DFT results

| compound | case | theory | result |
|---|---|---|---|
| alpha-Al₂O₃ | defect pair of a substitutional C impurity at the Al site and a substitutional Mg impurity at the Al site, q = +2, S = 1, approximate C1 symmetry | HSE06 | net spin on all the Al atoms -0.03 electrons; net spin on all the C atoms 0.00 electrons; net spin on all the Mg atoms 0.00 electrons; net spin on all the O atoms 2.03 electrons |
| w-AlN | defect pair of a substitutional C impurity at the N site and a substitutional Ge impurity at the Al site, Q = +1, S = 1/2, point group ~Cs | PBEsol on HSE06 geometries | net spin on all the Al atoms 0.11 electrons; net spin on all the C atoms 0.51 electrons; net spin on all the Ge atoms 0.00 electrons; net spin on all the N atoms 0.38 electrons |